DFT results

* α-cristobalite SiO$_2$(101) surface with 4.9 single silanols/nm², etch step (*O)3Si(OH) + H3PO4(g) → (*O)2Si(OH)(OPO(OH)2) + *OH (H3PO4 breaking the Si-O back bond), 1.63 nm² cell: r2SCAN+rVV10 length of the newly formed Si–O bond in the product 1.66 Å, length of the newly formed O–H bond in the product 0.98 Å
* the aqueous cleavage of the Si-Si bond of Si(SiH3)3-SiH3 (a cluster model of silicon) by water, 3 further explicit waters, in pure water, direct path with no adduct: LC-ωPBE-D3(BJ)/SMD//B3LYP-D4 (remark: this method missed its lab check; the change with temperature is unreliable) log10 k (Eyring, per bond, k in s⁻¹, 80 °C, pure water) -13.1, log10 k (Eyring, per bond, k in s⁻¹, 160 °C, pure water) -9.7
* gas-phase abstraction from InF$_3$ by CH$_3$ to form InF$_2$ and CH$_3$F: transition-state theory with Eckart tunneling on r2SCAN-D4//ωB97X-D3(BJ) log₁₀ of the second-order rate constant (cm³ molecule⁻¹ s⁻¹) in the infinite-pressure limit at 100 °C -16.8, log₁₀ of the second-order rate constant (cm³ molecule⁻¹ s⁻¹) in the infinite-pressure limit at 200 °C -15.7, log₁₀ of the second-order rate constant (cm³ molecule⁻¹ s⁻¹) in the infinite-pressure limit at 300 °C -15.0, log₁₀ of the second-order rate constant (cm³ molecule⁻¹ s⁻¹) in the infinite-pressure limit at 400 °C -14.5
* the aqueous cleavage of the Ge-Si bond of Ge(SiH3)3-SiH3 (a cluster model of SiGe) by OH⁻, 3 further explicit waters, etchant at 1 mol/L, direct path with no adduct: LC-ωPBE-D3(BJ)/SMD//B3LYP-D4 (remark: this method missed its lab check) ΔG of the reactant complex vs. separated reactants (25 °C) 33.5 kJ/mol, Gibbs free energy change from the separated reactants to the bond-cleaved intermediate bearing a new group on the central atom at 25 °C 139.4 kJ/mol, ΔG‡(TS2, H transfer) measured from the separated reactants at 25 °C 145.6 kJ/mol, free energy of the product complex with respect to the isolated reactants at 25 °C 48.6 kJ/mol
* the gas-phase dissociative electron attachment e⁻ + SbH2Ph → SbH2⁻ + Ph: PBE0-D3(BJ)//ωB97X-D3(BJ) (remark: not checked against measurements) thermodynamic threshold (T = 0 K) 1.44 eV
* bare Si0.5Ge0.5(100), with buckled dimers (p(2×2)), C atom (bonded to 2 C and O) of intact adsorbed hexafluoroacetylacetone (enol), coverage 0.82 per nm²: r2SCAN+rVV10 (remark: one random arrangement of the alloy) shortest C-C bond distance 1.34 Å, maximum C–C bond length 1.51 Å, C–O bond length 1.35 Å, vertical distance above the highest heavy atom of the adsorbate-free surface 2.1 Å
* AlF$_3$/α-AlF$_3$(01$\bar{1}$2) with one AlF$_3$ unit added, reaction Al(py)* + pyridine(g) → Al(py)2* (py = pyridine) at the added Al atom (originally bonded to 5 F), 1.92 nm² cell: HSE06-D3(BJ)//r2SCAN+rVV10 (remark: not checked against measurements; a state may be metastable; crowded by its periodic images) reaction energy of ligand uptake -1.93 eV
* amorphous Ta$_2$O$_5$ with 4.7×10¹⁴ OH/cm², (dimethylamino)trimethylsilane adsorbed, 1.27 nm² cell: transition-state theory on HSE06-D3(BJ)//r2SCAN+rVV10 (remark: not checked against measurements; one patch of a glass that a learned potential made; the slab has a lower form) activation energy for molecular desorption from the Arrhenius equation at 250 °C 1.29 eV, log10(k$_{des}$/s⁻¹) for molecular desorption at 150 °C 4.7, log10(k$_{des}$/s⁻¹) for molecular desorption at 250 °C 7.6, log10(k$_{des}$/s⁻¹) for molecular desorption at 350 °C 9.6, log10(k$_{des}$/s⁻¹) for molecular desorption at 450 °C 11.0
* β-Si3N4(0001) with 6.0 NH2 and 6.0 NH per nm², etch step (*N)2TiF2 + H2O(g) → (*N)TiF2(OH) + *NH (H2O breaking the Ti-N back bond; once the site has reacted with 1 HF; Ti in place of the reacting Si atom; the site also has a dative bond to *NH2), 1.50 nm² cell: r2SCAN+rVV10 outward dipole moment of the cell with the products adsorbed, relative to the unreacted surface 0.04 e Å
* H-terminated Ge(110) (one H per surface Ge atom), etch step (*Ge)(*GeH)2GeH + H2O(g) → (*Ge)(*GeH)GeH(OH) + *GeH2 (H2O breaking the Ge-Ge chain bond), 1.36 nm² cell: r2SCAN+rVV10 (remark: its k-points omit Γ, so the gap may be too wide) pre-reaction highest occupied energy level of the slab with respect to vacuum -4.97 eV, E$_{LUMO}$ − E$_{vac}$ of the slab before reaction -2.84 eV
* rutile TiO2, (111) film at -3% biaxial strain, space group Cm: r2SCAN+rVV10 (remark: not checked against measurements) energy cost of straining the stress-free cell 83.0 meV per formula unit, mean of the two in-plane principal stresses (tension taken as positive) -15.0 GPa
* baddeleyite-type hafnium dioxide, (F$_{O}$ + N$_{O}$) complex, in its lowest form at each charge: r²SCAN (remark: not checked against measurements) relaxation volume at charge -1, Fermi level at the top of the valence band 5.1 Å3, defect relaxation volume in charge state -1 at E$_F$ = E$_{CBM}$ 4.2 Å3
* In-Ga-Zn oxide (amorphous, 2:1:2 metal atomic ratio), In atom (bonded to 5 O; 3.90 Å from the defect) at an O vacancy (charge 0; the missing O was bonded to 1 In, 1 Ga and 2 Zn; nearest metals Zn at 1.5 Å, Ga at 1.7 Å, In at 1.9 Å, Zn at 2.6 Å and Zn at 3.6 Å): r²SCAN (remark: such values missed their lab check, which had only other elements; a learned potential made the glass; the sign means little, as η is near 1) ¹¹⁵In NMR quadrupolar coupling parameter C_Q 157 MHz, quadrupolar asymmetry 0.92
* dissociation of adsorbed CpH into adsorbed Cp and H on Co/Si-terminated CoSi$_2$(110): rev-vdW-DF2 (remark: not checked against measurements) reaction energy E$_{rxn}$, non-interacting separate adsorbates 0.21 eV
* R3c-LiNb$_{0.500}$Ta$_{0.500}$O$_3$, 180° wall on (11$\bar{2}$0), the Y wall, one random arrangement of 220 sites: r2SCAN+rVV10 a-axis lattice constant of the single-domain state 5.116 Å, c-axis lattice parameter (single domain) 13.8 Å
* zincblende gallium monoarsenide [#216], Nb$_{Ga}$, neutral, 2 unpaired electrons, 1e20 defects/cm³: PBEsol (partly with r2SCAN force constants) + T-matrix and Boltzmann transport (remark: the same calculation in r2SCAN missed its lab check; leaves out scattering by the defect's spin or reorientation; from a small supercell, whose images affect the defect strongly) lattice thermal conductivity κ$_L$ at room temperature in the mass-only approximation for defect scattering 34.3 W m⁻¹ K⁻¹, κ$_L$ (300 K, defect IFC perturbation only) 25.8 W m⁻¹ K⁻¹
* unmodified nickel (111), ordered monolayer of the thiol C2H6S (R-SH → RS* + ½ H2, R = ethyl), 3.85 molecules per nm², 1 per cell: rev-vdW-DF2 average number of bonds between adsorbate and surface, N$_b$ 3 per molecule, average S–Ni bond length (molecule–surface) 2.19 Å
* 6-cation-layer free-standing (10$\bar{1}$0) slab of hexagonal wurtzite GaN (P63mc), 2×1 cell, with 2 NH3 taken up on each face per 33 Å² cell: PBEsol on r2SCAN+rVV10 geometries (remark: not checked against measurements; sensitive to the arrangement of H) magnitude of the vacuum-level step across the film 0.00 eV
* aqueous [Ru(C4H4O6)(H2O)3], octahedral, singlet, ligand bound by 1 alcohol OH and 2 carboxyl O, protonated at alcohol O and coordinated alcohol O; ligand, in any protonation state: L-tartrate: B3LYP-D4/C-PCM with no outer waters Ru–O coordination distance for the bound carboxyl group 2.085 Å, bond length from Ru to the ligand's alcohol OH 2.115 Å, minimum Ru–O(H2O) bond distance 2.145 Å, longest Ru–O(H2O) bond 2.166 Å
* gaseous Cr(PF3)3⁺, sextet, cation of: tris(trifluorophosphine)chromium: ωB97X-D3(BJ) q$_{Hirshfeld}$(Cr) 0.27 e, Hirshfeld charge on each trifluorophosphine ligand 0.24 e, Hirshfeld atomic spin population of chromium 4.50, Hirshfeld spin population on each trifluorophosphine ligand 0.17
* F_O defect in a-In-Ga-O (In/Ga = 1/2), at an O site originally bonded to Ga at 1.88 Å, Ga at 1.91 Å, Ga at 1.95 Å, Fermi level at the conduction band minimum, against ½F2 and ½O2: HSE06 (relaxed in HSE06) (remark: a learned potential made the glass; not checked against measurements; one site in one model) energy required to form the defect in charge state +1 -0.42 eV
* an isolated pair of neutral Al and Cl atoms, lowest electronic state found, head-on collision, by centre-of-mass energy: scalar-relativistic PBE0 (remark: not checked against measurements) internuclear separation at closest approach for E = 1000 eV 0.413 Å, internuclear separation at closest approach for E = 3000 eV 0.2491 Å
* bimolecular gas-phase abstraction [Ni(dmap)2] + H → [Ni(CH$_3$N(CH$_2$)CH$_2$CH(CH$_3$)O)(dmap)] + H$_2$, dmap: 1-dimethylamino-2-propoxide: ωB97X-D3(BJ) (remark: spin-contaminated) S(TS) − S(separated reactants) at 298 K and 1 bar on the doublet spin surface -91.4 J/(mol K), ZPE contribution to ΔH‡ relative to the separated reactants on the doublet surface -6.2 kJ/mol
* the reactant complex of the gas-phase ligand exchange PtCl2(CO)2 + SiH2I2 → PtClI(CO)2 + SiH2ClI, singlet: PW6B95-D3(BJ)//ωB97X-D3(BJ) (remark: not checked against measurements) enthalpy minus the summed enthalpies of the isolated reactants, all at 298 K -27.5 kJ/mol